Formula & Symmetry & System & Theory & Remark & Result & expt. \\
\hline
RbAgMgCl4 & I4mm & - & DFT (PBEsol) & - & directionally averaged hole effective mass (harmonic mean) 2.461 m0 & - \\
MgCd2PClI2 & Pm & - & DFT (r2SCAN) & - & average electron effective mass 0.27 m0 & - \\
K2AcLaSe4 & P2/m & - & DFT (r2SCAN) & - & atomic volume 33.6 Å3/atom & - \\
Cs3ScF6 & I4/m & - & DFT (r2SCAN) & - & static dielectric constant 8.7 & - \\
FeCoNi2 & P4/mmm & (001)-plane biaxial strain: +1% & MEAM (force field) & - & atomic volume 11.4 Å3/atom & - \\
RuNi5Sn2 & I4/mmm & - & MS0 & doubtful: it includes the strain energy of another functional's geometry & formation enthalpy -0.11 eV atom⁻¹ & - \\
scheelite-type YVO4 & I4_1/a & - & DFT (r2SCAN) & - & elastic modulus C33 223.6 GPa; elastic modulus C44 61.81 GPa; ν (Hill average) 0.317; aggregate compressional wave velocity VP 7.114 km/s; transverse wave speed cT in a polycrystalline solid 3.681 km/s; θD from the mean sound velocity 538.5 K & YVO4 (I41/amd): Poisson's ratio = 0.33 (single crystal, Nd-doped) \\
Zr3N4 & R-3m & - & mTASK & - & calculated Eg^dir 1.929 eV & Zr3N4 (cubic (c-Zr3N4), I-43d): band gap = 1.6 eV \\
Ti2Te & P6_3/mmc & - & DFT (r2SCAN) & - & lowest optical-branch frequency at the BZ center (negative for an imaginary mode) 75.63 1/cm & - \\
BaSr3Mg2Sb3As & Cm & - & DFT (PBEsol) & - & directionally averaged hole effective mass (harmonic mean) 0.490 m0; polycrystalline shear modulus in the Voigt-Reuss-Hill approximation 20.34 GPa; VRH Young's modulus 51.33 GPa; maximum phonon frequency at Γ (simulation cell) 246.5 1/cm; energy of mixing ΔE_mix (reference states: BaSr3Mg2Sb4 and BaSr3Mg2As4, both in space group Cm) 3.622 meV per atom; ν (Hill average) 0.262 & - \\
Pd3Ag2AuO6 & P2/m & - & MACE-MPA-0 (machine-learned potential) & - & atomic volume 14.0 Å3/atom & - \\
LaBiO2Se & P21/m & +3% uniaxial strain along [001], other dimensions held & hybrid DFT (HSE06) & - & calculated band gap Eg 2.96 eV & - \\
V5Zn & Cmmm & - & LDA+SOC & - & DOS near EF (about ±0.4 eV) 1.152 states/eV per atom & - \\
Sc3MgAg2 & P4/mmm & - & DFT-LDA & doubtful: it includes the strain energy of another functional's geometry & formation enthalpy -0.20 eV atom⁻¹ & - \\
Sr2N2Cl & C2/c & (001)-plane biaxial strain: -2% & r²SCAN+rVV10 & - & atomic volume 19.0 Å3/atom & - \\
TiCoPtAl & I-4m2 & - & DFT (PBEsol) & without LO-TO splitting & top zone-centre optical mode 363 1/cm & - \\